Formula	Symmetry	Theory	First-neighbor distance r(N–H) [angstrom]	First-neighbor distance r(C–H) [angstrom]	First-neighbor distance r(C–N) [angstrom]	First-neighbor distance r(C–S) [angstrom]	First-neighbor distance r(Ni–N) [angstrom]	First-neighbor distance r(H–I) [angstrom]
triclinic C10H22I2N10NiS2	P-1, No. 2	r²SCAN+rVV10	1.02	1.08	1.29	1.76	2.05	2.69